DFT results

Q: What does HSE06-D3(BJ)//r2SCAN+rVV10 give for the etch step (*O)3Si(CH3) + HF(g) + NH3(g) → (*O)2SiF(CH3) + *OH + NH3(g) (HF breaking the Si-O back bond, with NH3 as the proton's relay) on SiO2 (amorphous, Si-CH3 coverage 4.1 nm⁻²) (Si site with initial Si-O bond lengths of 1.62, 1.64 and 1.67 Å and Si-C of 1.85 Å, cleavage of the 1.62 Å bond, 1.45 nm² surface cell) (remark: may include the release of crowding strain; one patch of a glass that a learned potential made; one site of one small amorphous model)?
A: The theoretical gap of the thin slab with its surface states (after the step, with any gaseous product gone) is 6.56 eV, the highest occupied level of the slab (after the step, with any gaseous product gone, relative to vacuum) is -7.56 eV and the lowest unoccupied level of the slab (after the step, with any gaseous product gone, relative to vacuum) is -1.01 eV.

Task: estimate the r2SCAN-D4//ωB97X-D3(BJ) result for the gas-phase dissociation GeMe2(vinyl) → GeMe(vinyl) + CH3 (remark: not checked against measurements).
Answer: bond dissociation energy at 0 K 2.01 eV

Q: What does rev-vdW-DF2 give for an adlayer of ZrCp on Si-terminated ZrSi2(021) (axes c < a < b) (in-plane cell area 1.53 nm²)?
A: The work function (2.6 per nm²) is 3.77 eV, the mean Bader charge per adsorbate (2.6 per nm²) is 0.76 e, the work function (3.3 per nm²) is 3.54 eV, the mean Bader charge per adsorbate (3.3 per nm²) is 0.70 e, the work function (3.9 per nm²) is 3.52 eV and the mean Bader charge per adsorbate (3.9 per nm²) is 0.65 e.

Task: estimate the DFT (r2SCAN) result for a suspended (0001)-oriented film, 0.8 nm in thickness, of MoP (P-6m2) (5 atomic layers, Mo-terminated on both sides, ordered F adlayer of 5.5 atoms/nm² on the top surface).
Answer: density of states at the Fermi level (per atom of the conductor) 1.03 states/(eV atom)

Q: What does scalar-relativistic Hartree-Fock give for an isolated Ca⁰–Cu⁰ atom pair (lowest electronic state found, relative to the separated-atom limit) (remark: not checked against measurements)?
A: The interaction energy (1.8 Å apart) is 4.368 eV, the interaction energy (2 Å apart) is 2.396 eV and the interaction energy (2.2 Å apart) is 1.216 eV.

Q: What does DFT (r2SCAN) give for an O vacancy near the interface of orthorhombic Hf0.5Zr0.5O2(100) on amorphous SiO2 (0.7 Å into the orthorhombic Hf0.5Zr0.5O2 from interface 1, total charge +1, reaction: H in the O vacancy → the vacancy + H on a nearby anion) (remark: one path at one site in one model; not checked against measurements)?
A: The forward barrier is 3.06 eV, the reverse barrier is 0.41 eV and the reaction energy (final less initial state) is 2.65 eV.

Task: estimate the PBEsol on rescaled r2SCAN geometries result for a suspended (111)-oriented film, 0.62 nm in thickness, of Cu (Fm-3m) (3 ML, T = 300 K, I ∥ [10-1]) (remark: not checked against measurements).
Answer: ballistic conductance per width 10.5 G₀/nm, ballistic conductance per cross-sectional area 1.32 ×10¹⁵ S/m², ratio to the bulk's ballistic conductance per area 1.11 and ratio to the bulk's conductivity (at the same constant relaxation time) 1.05

Q: What does RPA+rSE@PBEsol//r2SCAN+rVV10 give for AlMe2Cl adsorbed on fluorinated α-Al2O3(0001), with 15.3 bridging F per nm² (undissociated, 0.73 molecules/nm²) (remark: not checked against measurements; counts from the monomer, though the vapour can be largely dimers)?
A: The adsorption energy (negative if bound) is -0.35 eV.

Q: What does hybrid DFT (HSE06) give for the (V_Ga–H_i) defect complex in zinc-blende GaAs (charge 0, spin 1, about Cs symmetry, nucleus: As with 3 Ga at 2.44 to 2.46 Å, with the most spin, mean of 2 alike) (remark: the ground state is unsure; the isotropic part lacks core polarization; in a test radical the isotropic part was over 25% off the all-electron value)?
A: The principal ⁷⁵As hyperfine value (smallest in size) is 80.4 MHz, the principal ⁷⁵As hyperfine value (middle in size) is 84.5 MHz and the principal ⁷⁵As hyperfine value (largest in size) is 307 MHz.

Q: What does r2SCAN+rVV10 give for the reaction thiophene → C4H4S* (with its ring open) on bare Mo(110) (1.12 nm² cell) (remark: not checked against measurements)?
A: The reaction energy (from the separated reactants to the adsorbed products) is -4.44 eV.

Task: estimate the DFT (r2SCAN) result for a Zn atom (bonded to 4 O; 2.44 Å from the defect) at interstitial H (charge -1; as a hydroxyl; nearest metals Zn at 2.4 Å, In at 2.5 Å, Zn at 2.5 Å, Zn at 2.9 Å and Ga at 3.1 Å) in amorphous InGaZnO4 of low density (4.75 g/cm³) (remark: not checked against measurements; a learned potential made the glass; metals trap two of the electrons, and in HSE06 such forms are almost never as stable as charge +1; without the cell's charged background, about 0.2 eV higher per unit of positive charge; with the core hole its sign may differ).
Answer: initial-state Zn 1s binding-energy shift (relative to its element's mean in the defect-free film) -0.01 eV and initial-state Zn 1s binding-energy shift (relative to the same atom without the defect) 0.34 eV

Task: estimate the HSE06+D3(BJ) result for interstitial H near the interface of h-BN on monolayer MoS2 (3.6 Å into the h-BN from interface 2, bonded to 1 N at charge +1, bonded to 2 B at charge -1) (remark: one site in one model; a metastable level; not converged with the cell's size; this method missed its lab check).
Answer: transition level above valence band of monolayer MoS2 (0/-1) 1.84 eV, transition level below conduction band of monolayer MoS2 (0/-1) 0.28 eV, transition level above valence band of h-BN (0/-1) 2.24 eV and transition level below conduction band of h-BN (0/-1) 3.29 eV